With LAK on r2SCAN geometries, we obtain for an O atom (bonded to 1 In and 2 Ga; 2.74 Å from the defect) at an O vacancy holding two H (charge 0; as two H on metals; the missing O was bonded to 2 In and 1 Ga; nearest metals Ga at 1.8 Å, In at 2.3 Å, In at 2.4 Å, Ga at 3.2 Å and Ga at 3.4 Å) in a-InGaZnO4 at a low density of 5.24 g/cm³ (remark: such values missed their lab check; a learned potential made the glass) a quadrupole coupling C_Q of ¹⁷O of 4.35 MHz.
With HSE06 ΔSCF on r2SCAN+rVV10 geometries, we obtain for an F atom (bonded to Xe, and to Si of the surface) of intact adsorbed XeF2 on dried amorphous SiO2 substrate with exposed, strained silicon sites and 1.4 × 10¹⁴ free OH groups per cm² (adsorption density 0.69 nm⁻²) (remark: its lab check passed, but had no case like this; one small patch, and a learned potential made the glass; the surface is metastable, as it has a lower form; at best metastable, as a reacted form is lower; less sure, as electrons probably drifted into a level that the hole pulls down) a core-level F 1s binding energy (from the vacuum level of the adsorbate-free surface, calibrated to one measured line) of 692.80 eV.